First-principles data

When an O atom (neighbours Ga at 1.81 Å (which has 4 O), In at 2.17 Å (5 O), In at 2.21 Å (6 O); 3.6 Å from the defect) at an O vacancy holding one H (charge 0; as H on metal; the missing O was bonded to 2 In, 1 Ga and 1 Zn; nearest metals In at 1.9 Å, In at 2.1 Å, Zn at 2.2 Å, Ga at 3.3 Å and Ga at 3.4 Å) in amorphous form of InGaZnO4 is calculated with HSE06 on r2SCAN geometries (remark: not checked against measurements; a learned potential made the glass; it may ionize in a larger cell; this form is never the stable one in HSE06), the ¹⁷O Fermi contact term is -63.2 MHz, the principal ¹⁷O hyperfine coupling constant of smallest magnitude is -51.8 MHz, the principal ¹⁷O hyperfine coupling constant of intermediate magnitude is -51.9 MHz and the oxygen-17 principal hyperfine parameter A of largest magnitude is -85.8 MHz.